Computed values

Calculations on Mo3VS3Se5 [P3m1, no. 156] with DFT-LDA yield a DOS within ~0.4 eV of E_F of 0.305 states/eV per atom, a spin polarization P close to the Fermi level of -4.76 % and a maximum spin magnetic moment on a single atom of 0.368 Bohr magnetons.
With PET-OMat-S (machine-learned potential), we obtain for Co13Sn3 [Pm-3m, no. 221] a ΔH_f of 0.13 eV atom⁻¹.
When HgCl2 (Pnma) is measured, the band gap is 4.4 eV. With GW (G0W0 from PBE), we obtain for mercuric chloride [Pnma, no. 62] a computed E_g (direct) of 5.115 eV.
Calculations on Ag2InBi2 [P2_1/m, no. 11] with r²SCAN (remark: doubtful: it includes the strain energy of another functional's geometry) yield a ΔH_f of 0.12 eV atom⁻¹.
Calculations on Co2Pd2Pt [I4mm, no. 107] with PET-OMat-S (machine-learned potential) yield an average volume per atom of 13.7 Å^3/atom.
Calculations on ordered Mg0.875Zn0.125 [P-6m2, no. 187] (uniaxial strain ∥ [1-100]: -1%) with GGA-PBEsol yield a length of lattice vector a of 6.183 Å, a c lattice constant of 5.038 Å, a mass per unit volume of 2.331 g/cm³, an average nearest-neighbor distance of 3.062 Å, a shortest Mg–neighbor distance in the first coordination shell of 3.029 Å and a longest Mg bond length in the first coordination shell of 3.191 Å.
Calculations on MgTlO6I [P312, no. 149] with HSE yield a computed band gap E_g of 1.93 eV.
Calculations on CsInBiH [P3m1, no. 156] (+2% (0001) biaxial strain) with r²SCAN yield an average volume per atom of 34.4 Å^3/atom.